Computed values

Compound & Symmetry & Functional & Result & experiment \\
\hline
ZnHfN$_2$ (zinc hafnium nitride) & I4$_1$/amd, #141 & DFT (r2SCAN) & density 10.01 g/cm³; mean distance to the nearest neighbour 2.179 Å; lattice constant a 4.342 Å; lattice constant c 9.576 Å; shortest distance from Zn to another atom 2.179 Å & - \\
TiO$_2$ (titanium oxide) & P2$_1$/c, #14 & hybrid DFT (HSE06) & density 1.848 g/cm³; mean distance to the nearest neighbour 1.799 Å; lattice constant a 10.18 Å; lattice constant b 5.877 Å; lattice constant c 11.75 Å; β of the conventional cell 125.3 ° & TiO2 (phase not stated): density = 4.23 g/cm³ (fully dense) \\
intermetallic Ta$_3$Ir$_6$Cu$_2$Au & Immm, #71 & DFT (r2SCAN) & density 18.83 g/cm³; mean distance to the nearest neighbour 2.677 Å; lattice constant a 4.027 Å; lattice constant b 7.328 Å; lattice constant c 12.07 Å; mean distance from Cu to its 12 nearest neighbours 2.745 Å & - \\
Pb$_4$PtS$_4$Se & R$\bar{3}$m, #166 & DFT-PBEsol & density 8.670 g/cm³; mean distance to the nearest neighbour 2.816 Å; lattice constant a 4.058 Å; lattice constant c 49.60 Å; mean distance from the Pt site to its 6 nearest neighbours 2.538 Å & - \\